| formula | space group | case | measured | functional | remark | surface energy σ [J m⁻²] |
|---|---|---|---|---|---|---|
| (001) tetragonal Sr2CuO4 surface | I4/mmm, tetragonal | 6.1 Å film | - | PBEsol | - | 0.58 |
| (100) tetragonal In2GaP3 surface | I-4m2, tetragonal | 8.1 Å film | - | PBE | doubtful: it includes the strain energy of another functional's geometry | 0.62 |
| (11-20) rhombohedral AgInTe2 surface | R3m, rhombohedral | 7.0 Å film | - | WC | - | 0.27 |
| (110) cubic CoCu2 surface | Fm-3m, cubic | 9.8 Å film | - | PBE | - | 1.07 |
| (110) zincblende GaN surface | - | 8.0 Å film | - | PBEsol | - | 1.95 |
| (11-20) rhombohedral CaPbS2 surface | R-3m, rhombohedral | 6.1 Å film | - | PET-OMAD-S (machine-learned potential) | - | 0.81 |
| (0001) trigonal WMo2 surface | P-3m1, trigonal | 10.9 Å film | - | r2SCAN | - | 3.25 |
| demicheleite-(I) (BiSI) | - | (010) slab, 8.3 Å film | - | PBEsol | - | 0.32 |
| (110) tetragonal FeCo2Ni2 surface | I4/mmm, tetragonal | 3.5 Å film | - | PBE | - | 2.28 |
| (100) tetragonal MnCoAs surface | P4/nmm, tetragonal | 9.0 Å film | - | PBEsol | - | 1.83 |
| (110) chalcopyrite CdGeAs2 surface | - | 16.8 Å film | - | SevenNet-l3i5 (machine-learned potential) | - | 0.44 |
| (110) tetragonal MoGeSi surface | I4mm, tetragonal | 11.6 Å film | - | PBE | - | 1.91 |
| KGdO2 | R-3m | (11-20) surface, 7.0 Å film | - | PET-OMat-S (machine-learned potential) | - | 0.87 |
| (11-20) hcp Ag surface | P6_3/mmc, hexagonal | 7.3 Å film | Ag (Fm-3m): mean surface energy = 1.14 J/m² (crystal-vapour) | PET-OMat-S (machine-learned potential) | - | 0.84 |
| WMo | Cmmm | (100) surface, 11.0 Å film | - | PBE | doubtful: it includes the strain energy of another functional's geometry | 3.63 |
| Zr3C2 | R-3c | (0001) surface, 5.4 Å film | - | PBEsol | - | 2.56 |
| (110) tetragonal ZrTi2N2O surface | I4mm, tetragonal | 10.9 Å film | - | PBEsol | - | 1.20 |
| (11-20) rhombohedral PbCdSeTe surface | R3m, rhombohedral | 4.4 Å film | - | LDA | doubtful: it includes the strain energy of another functional's geometry | 0.34 |
| (11-20) ferroelectric LiNbO3 surface | R3c, rhombohedral | 7.7 Å film | - | PBEsol | - | 1.21 |
| (001) monoclinic ZnWO4 surface | - | 5.0 Å film | - | PBE | - | 0.48 |
| (10-10) trigonal MoCrC2 surface | P-3m1, trigonal | 7.3 Å film | - | PBE | doubtful: it includes the strain energy of another functional's geometry | 2.11 |
| (111) face-centered cubic Pd surface | - | 6.8 Å film | Pd (fcc, Fm-3m): mean surface energy = 2.1 J/m² | MEAM (force field) | - | 1.43 |
| CdZnTe2 | R3m | (11-20) surface, 9.0 Å film | - | bond-order (force field) | - | 0.62 |
| (110) orthorhombic TiNbSi4 surface | F222, orthorhombic | 8.4 Å film | - | LDA | doubtful: it includes the strain energy of another functional's geometry | 2.70 |
| α-quartz BeF2 | P3121 | (0001) surface, 8.7 Å film | - | PBE | doubtful: it includes the strain energy of another functional's geometry | 1.14 |
| marcasite-type RuTe2 | Pnnm | (010) surface, 9.6 Å film | - | PET-OMat-S (machine-learned potential) | - | 0.84 |
| (0001) trigonal CaMg2Bi2 surface | P-3m1, trigonal | 22.8 Å film | - | MACE-MPA-0 (machine-learned potential) | - | 0.45 |
| (010) monoclinic Cu2GaAlO4 surface | C2/m, monoclinic | 7.4 Å film | - | PBE | - | 1.06 |
| (010) marcasite FeTe2 surface | Pnnm, orthorhombic | 9.4 Å film | - | RPBE | doubtful: it includes the strain energy of another functional's geometry | 0.65 |
| InGa4P3As2 | Cm | (010) surface, 7.9 Å film | - | PET-OMAD-S (machine-learned potential) | - | 0.71 |
| (001) orthorhombic Ta2HfSi6 surface | C222, orthorhombic | 19.9 Å film | - | PBEsol | - | 2.61 |
| (100) tetragonal ordered AlP0.4As0.6 surface | I-4m2, tetragonal | 5.9 Å film | - | PBEsol | - | 0.93 |